compound & case & theory & remark & result \\
\hline
SiH4 on bare tetragonal rutile SnO2(110) & molecularly adsorbed at 0.78 per nm² & HSE06-D3//r²SCAN+rVV10 & not checked against measurements; depends on the slab's thickness; at best metastable, as a reacted form is lower in r2SCAN+rVV10 & Ead (negative values indicate attraction to the surface) -0.68 eV \\
HNMe2 adsorbed on bare RuAl(110) & coverage 1.00 per nm², intact & rev-vdW-DF2 & the same calculation in r2SCAN+rVV10 missed its lab check & Ead (negative values indicate attraction to the surface) -1.28 eV \\
acetone adsorbed on bare Ge(100), with buckled dimers (p(2×2)) & coverage 0.78 per nm², intact & ωB97M-V//r²SCAN+rVV10 & the same calculation in r2SCAN+rVV10 missed its lab check & Ead (negative values indicate attraction to the surface) -1.04 eV \\
BuNH2 adsorbed on amorphous Si2N2O with 1.7 NH2, 3.4 OH and 3.4 NH per nm² & coverage 0.85 per nm², intact & HSE06-D3//r²SCAN+rVV10 & not checked against measurements; one small patch, and a learned potential made the glass; the surface is metastable, as it has a lower form & Ead (negative values indicate attraction to the surface) -0.99 eV \\
H2O/Cl-covered GaN(0001), 3 Cl per 4 top Ga & molecularly adsorbed at 0.95 per nm² & r²SCAN+rVV10 & not checked against measurements; distant slab atoms move, so it may depend on the cell's size; the slab has an unscreened polarization field & Ead (negative values indicate attraction to the surface) -1.04 eV \\
HfCl4 on Si(111) terminated by one H atom per surface Si atom & molecularly adsorbed at 0.87 per nm² & ωB97M-V//r²SCAN+rVV10 & not checked against measurements & Ead (negative values indicate attraction to the surface) -0.44 eV \\
atomic oxygen adsorbed on the clean (110) facet of Ta & at an adsorbate coverage of 0.81 per square nanometre & RPBE & the same calculation in r2SCAN+rVV10 missed its lab check & Ead (negative values indicate attraction to the surface) -7.58 eV; binding energy relative to ½ O2 (negative = more stable than ½ O2) -4.68 eV \\
Al(CH3)F2/Mo(110) adsorption system & - & rev-vdW-DF2 & this method missed its lab check; some starts fell apart, so it may be short-lived & adsorption energy, with more negative values meaning stronger binding -1.80 eV; formation energy relative to Al(s), CH4(g), HF(g) and H2(g) -3.86 eV \\
adsorbed Mo(CO)6 on bare W(110) & molecularly adsorbed at 0.88 per nm² & r²SCAN+rVV10 & this method missed its lab check; at best metastable, as a reacted form is lower in r2SCAN+rVV10 & Ead (negative values indicate attraction to the surface) -5.16 eV \\
HNCO on the hydroxylated (0001) face of alpha-phase Al2O3 bearing 15.3 bridging OH nm⁻² & molecularly adsorbed at 0.73 per nm² & ωB97M-V//r²SCAN+rVV10 & not checked against measurements & Ead (negative values indicate attraction to the surface) -0.61 eV \\
adsorbed HCOOH on clean anatase-TiO2(101) & molecularly adsorbed at 0.86 per nm² & r²SCAN+rVV10 & - & Ead (negative values indicate attraction to the surface) -1.27 eV \\
adsorbed HfCl4 on bare Ru(10-10) & molecularly adsorbed at 1.09 per nm² & vdW-DF2 & the same calculation in r2SCAN+rVV10 missed its lab check & Ead (negative values indicate attraction to the surface) -2.40 eV \\
adsorbed AsH3 on bare Co(0001) & molecularly adsorbed at 1.19 per nm² & vdW-DF2 & the same calculation in r2SCAN+rVV10 missed its lab check; at best metastable, as a reacted form is lower in r2SCAN+rVV10 & Ead (negative values indicate attraction to the surface) -0.48 eV \\
clean (111) surface of rhodium with adsorbed N,N-dimethyltrimethylsilylamine & molecularly adsorbed at 1.01 per nm² & vdW-DF2 & the same calculation in r2SCAN+rVV10 missed its lab check & Ead (negative values indicate attraction to the surface) -0.81 eV \\
CH3Cl on the Al/Ir-terminated (110) surface of IrAl & - & r²SCAN+rVV10//rev-vdW-DF2 & the same calculation in rev-vdW-DF2 missed its lab check & adsorption energy, with more negative values meaning stronger binding -0.57 eV; formation energy w.r.t. CH4(g) + HCl(g) + H2(g) 0.37 eV \\
NEt3 adsorbed on TiN(111), with a full layer of NH in the places of the next N & coverage 1.08 per nm², intact & vdW-DF2 & not checked against measurements; an idealized termination & Ead (negative values indicate attraction to the surface) -0.51 eV \\